Computed values

Y2MnPt3Al4 (space group C222), Tl substituting for Al (site 2 of 3), 1 in 12 by HSE12s => mean density of states in a window of roughly ±0.4 eV centred on EF 0.483 states/eV per atom, electron spin polarization in an energy window around EF -2.61 %, total spin moment ms of the cell 11.84 Bohr magnetons, highest spin moment of any atom 4.357 Bohr magnetons
MgIn12Sn3 (space group #123), neutral V_In defect (site 1 of 5), 32-site supercell by DFT-r2SCAN => mean density of states in a window of roughly ±0.4 eV centred on EF 0.427 states/eV per atom